DFT results

Formula & Symmetry & Case & Functional & Remark & Result \\
\hline
Cu solute at the Σ7(321)[-111] STGB of fcc Al & - & one impurity atom per 1.19 nm² & RPBE & only its sign in r2SCAN was checked against measurements & change in ideal work of separation per segregant atom, Rice-Wang thermodynamic model, segregant remaining at its as-fractured site (negative if embrittling) 0.24 eV \\
beta-Si3N4 & - & Ti_i center, charge +1, spin 3/2, about S6 symmetry, nucleus: Ti with 6 N at 2.43 Å, part of the defect and with the most spin & DD-PBE0 on HSE06 geometries & transition-metal guests' couplings missed their lab check; much of the isotropic part may be the PAW potential's error; the orbital term is left out, and may be large & isotropic part of the ⁴⁷Ti hyperfine tensor 6.78 MHz \\
monoclinic HfO2 & P21/c & C_i center, total magnetic moment 1 μB for q = -3 and 0 μB for q = -4, metastable configuration at q = -3 & HSE06 & one charge is never the lowest (negative U); the same atoms are lower as another defect & trap level E_t − E_v (-4/-3) 3.88 eV; trap depth E_c − E_t (-4/-3) 1.84 eV \\
gaseous CoCl(tmeda) & - & name: chloro(tetramethylethylenediamine)cobalt & ωB97X-D3(BJ) & - & energy of zero-point vibrations 6.215 eV \\
sapphire (Al2O3) & - & F_O center, charge state +1, free-carrier scattering neglected, defect concentration 1 × 10²⁰ cm⁻³, directionally averaged & HSE06 (partly with r2SCAN force constants) + T-matrix and Boltzmann transport & the same calculation in r2SCAN missed its lab check on dopants that give free carriers; the defect's scattering is probably a little low & lattice thermal conductivity (T = 300 K, boundary mean free path Λ_b = 20 nm) 12.0 W/m·K; lattice thermal conductivity (T = 300 K, boundary mean free path Λ_b = 100 nm) 20.0 W/m·K; lattice thermal conductivity (T = 300 K, boundary mean free path Λ_b = 1000 nm) 29.6 W/m·K \\
hexafluoroacetylacetone (enol) adsorbed on hydroxylated bixbyite Y2O3(111), with 3.1 bridging OH per nm² & - & coverage 0.52 per nm², intact & r2SCAN+rVV10 & not checked against measurements; at best metastable, as a reacted form is lower in r2SCAN+rVV10 & adsorption energy (negative if bound) -2.65 eV \\
reaction SrF2(g) → SrF(g) + F(g) & - & - & r2SCAN-D4//ωB97X-D3(BJ) & not checked against measurements & bond strength (BDE, 0 K) 5.89 eV \\
non-crystalline In–Ga–Zn oxide with [In]:[Ga]:[Zn] = 4:2:3 & - & random atom, non-defective & r2SCAN ΔSCF & not checked against measurements; a learned potential made the glass & mean O 1s binding energy of 48 sites minus that of all O atoms in the defect-free film -0.06 eV; O 1s BE shift vs. the defect-free film's O mean (lowest of 48 sites) -0.73 eV; shift in O 1s core-electron binding energy (ΔCEBE) from the O average of the film without defects, maximum of 48 sites 0.66 eV; site-to-site variation (1σ) in the O 1s core-level shift across 48 sites 0.35 eV; O 1s core-level binding energy shift relative to the O average in the defect-free film, averaged over the 4 sites bonded to 2 In and 1 Ga 0.01 eV; O 1s XPS binding-energy shift from the element's average in the defect-free film (mean over the 3 sites with a bonding environment of 2 In, 1 Ga and 1 Zn) -0.24 eV \\
rutile SnO2 & P42/mnm & Ru_Sn center & r2SCAN with HSE06 band edges & - & highest stable defect charge state 2 e; minimum stable charge state 0.00 e \\
gas-phase dissociative ionization e⁻ + GaMe(NEt2) → GaMe + NEt2⁺ (rearranged) + 2 e⁻ & - & - & ωB97M-V//ωB97X-D3(BJ) & not checked against measurements & thermochemical onset at 0 K 6.52 eV \\
5-layer MoS2 van der Waals homostructure with an AbA/BcB/CaC/AbA/BcB stacking pattern & - & stacking order: bottom → top, anions: uppercase & r2SCAN+rVV10 & - & interlayer distance between the facing atomic planes of layers 1 and 2 from the bottom 3.101 Å; interlayer distance between the facing atomic planes of layers 2 and 3 from the bottom 3.093 Å; interlayer distance between the facing atomic planes of layers 3 and 4 from the bottom 3.093 Å; interlayer distance between the facing atomic planes of layers 4 and 5 from the bottom 3.102 Å \\
gaseous Si(SiMe3)F2 & - & name: difluoro(trimethylsilyl)silicon & PBE0-D3(BJ)//ωB97X-D3(BJ) & not checked against measurements & vertical ionisation energy (VIE) 7.78 eV; electron affinity (vertical) 0.81 eV; adiabatic electron affinity (AEA) 1.42 eV; E(neutral) − E(anion) at the anion's equilibrium geometry 1.92 eV \\
single tin adatom on suspended monolayer ZrS2 (1T polytype) without defects & - & adsorbed state, 48-atom supercell of the sheet & r2SCAN+rVV10 & the spin state depends on the k-mesh & energy of the highest occupied state referenced to the atom-side vacuum level -4.87 eV; E_LUMO vs. vacuum level on the side with the atom -4.76 eV \\
amorphous InGaZnO4 film surface with an areal OH density of 6.9/nm² & - & bis(ethylcyclopentadienyl)ruthenium adsorbed on a full inhibitor layer of butanethiol (bound by BuSH + OH* → C4H9S* + H2O; 5.2 per nm²), less one molecule per cell,, 1.16 nm² supercell & transition-state theory on r2SCAN+rVV10 & not checked against measurements; one patch of a glass that a learned potential made; the slab has a lower form; with estimated vibrations & Arrhenius activation energy for molecular desorption (250 °C) 0.59 eV; lg(A/s⁻¹) for desorption of the undissociated molecule, T = 250 °C 18.2; log10(k_des/s⁻¹) for molecular desorption at 150 °C 11.2; log10(k_des/s⁻¹) for molecular desorption at 250 °C 12.6 \\
second intermediate in the aqueous cleavage of the Si-O bond of Si(OH)2F-OSi(OH)3 (a cluster model of SiO2) by water (helped by NH3) & - & 3 further explicit waters, etchant at 1 mol/L, associative path; at this point: adduct & ωB97M-V/SMD//B3LYP-D4 & - & WBI(Si–O_leaving) 0.52; intrinsic atomic orbital partial charge on the central silicon atom 1.91 e; intrinsic atomic orbital (IAO) charge of the departing oxygen -1.03 e \\
Se vacancy with added F near the interface of amorphous HfO2 on monolayer WSe2 & - & 1.6 Å from interface 1 in monolayer WSe2 & TASK & one site in one model; one charge is only metastable; includes a wider rearrangement of the stack; its depth differs with its charge; the same calculation in HSE06 missed its lab check & E(0/-1) − E_v, 1L-WSe2 -0.34 eV \\
the reaction acac* → CH3C(O)CHC(CH2)O* + H* on Si-terminated NiSi2(111) & - & acac: acetylacetonate & RPBE//rev-vdW-DF2 & - & activation barrier relative to the adsorbed reactant 0.72 eV \\
HfO2:N in the monoclinic P21/c phase, N on 3.12% of the anion sublattice, compensating V_O on 1.56% of sites & - & no external stress, supercell composition Hf32O61N2 & HSE06 on r2SCAN+rVV10 geometries & not checked against measurements & highest occupied level relative to that of the polar Pca2_1 phase, aligned at the anions -0.09 eV; conduction band minimum relative to that of the polar Pca21 phase (aligned at the anions) 0.16 eV \\
zinc-blende InP & - & Ge_In center, defect charge +1, carrier-phonon scattering not included & PBEsol (partly with r2SCAN force constants) + T-matrix and Boltzmann transport & the same calculation in r2SCAN missed its lab check on dopants that give free carriers; the defect's scattering is probably a little low & number density of defects degrading the 300 K lattice thermal conductivity by 10% 1.1e+19 cm⁻³; number density of defects degrading the 300 K lattice thermal conductivity by 50% 1.8e+20 cm⁻³ \\
gas-phase dissociative ionization e⁻ + Zn(EtCp) → Zn⁺ + EtCp + 2 e⁻ & - & - & B2GP-PLYP-D3(BJ)//ωB97X-D3(BJ) & not checked against measurements & thermochemical onset at 0 K 9.93 eV \\
non-crystalline In–Ga–Zn oxide with [In]:[Ga]:[Zn] = 1:2:1 & - & Zn atom (bonded to 4 O; 3.67 Å from the defect) at an O vacancy (charge 0; the missing O was bonded to 2 Ga and 1 Zn; nearest metals Ga at 1.5 Å, Ga at 1.6 Å, Zn at 2.1 Å, Zn at 3.4 Å and Ga at 3.5 Å) & LAK on r2SCAN geometries & such values missed their lab check; a learned potential made the glass; the sign means little, as η is near 1 & ⁶⁷Zn quadrupole coupling C_Q (eQV_zz/h) -25.1 MHz \\
Ti3AlN & Pm-3m & r2SCAN structure & r2SCAN + Boltzmann transport with a constant relaxation time & this method missed its lab check on Hall coefficients for a constant mean free path; the lattice has imaginary phonons at 295 K in one or more functionals & low-field Hall coefficient R_0 at T = 295 K 8.08 ×10⁻¹⁰ m³/C \\
bare Ru(0001) surface & - & dichlorobis(cyclopentadienyl)hafnium adsorbed on a full inhibitor layer of aniline (bound by aniline → C6H6N* + ½ H2; 1.9 per nm²), 1.57 nm² supercell & optB88-vdW//r2SCAN+rVV10 & not checked against measurements & non-dissociative adsorption energy (negative if bound) -1.05 eV \\
CH3CH2CH(ads) on Si-terminated TiSi2(111), C54 phase & - & - & optB88-vdW//rev-vdW-DF2 & the same calculation in rev-vdW-DF2 missed its lab check & formation energy referenced to gas-phase CH4 and H2 2.02 eV \\